barium nickel oxide (Ba4Ni2O7) in C2/m, #12; DFT-r2SCAN (remark: the magnetic order is undecided); max. atomic moment: 1.04 μ_B; magnetization: 0.12 T; unsigned degree of spin polarisation at EF: 47 %; ferromagnetic stabilization energy relative to the lowest competing magnetic order: 0.0 meV per magnetic atom
Co4O10PV in C2, #5; r²SCAN+U; max. atomic moment: 2.91 μ_B; magnetization: 0.00 T; ferromagnetic stabilization energy relative to the lowest competing magnetic order: -116 meV per magnetic atom
P2Ru2S in C2/m, #12; r²SCAN+rVV10 (remark: the magnetic order is undecided); max. atomic moment: 0.06 μ_B; magnetization: 0.03 T; unsigned degree of spin polarisation at EF: 25 %; ferromagnetic stabilization energy relative to the lowest competing magnetic order: 1 meV per magnetic atom
CuCrO4 (copper(II) chromate) in Cmcm, #63; r²SCAN+U; max. atomic moment: 0.68 μ_B; magnetization: 0.00 T; ferromagnetic stabilization energy relative to the lowest competing magnetic order: -6 meV per magnetic atom
CuB2O4 (copper metaborate) in I-4, #82; r²SCAN+U; max. atomic moment: 0.73 μ_B; magnetization: 0.00 T; ferromagnetic stabilization energy relative to the lowest competing magnetic order: -1 meV per magnetic atom
lanthanum vanadium germanide (La2V2Ge3) in Cmcm, #63; DFT-r2SCAN; max. atomic moment: 1.76 μ_B; magnetization: 0.00 T; unsigned degree of spin polarisation at EF: 0.00 %
copper zinc iron oxide (Cu3ZnFe8O16) in P1, #1; r²SCAN+U; max. atomic moment: 3.96 μ_B; magnetization: 0.51 T; ferromagnetic stabilization energy relative to the lowest competing magnetic order: -158 meV per magnetic atom
Cu2F2O4Se in Ccce, #68; r²SCAN+rVV10; max. atomic moment: 0.69 μ_B; magnetization: 0.00 T; ferromagnetic stabilization energy relative to the lowest competing magnetic order: -28.1 meV per magnetic atom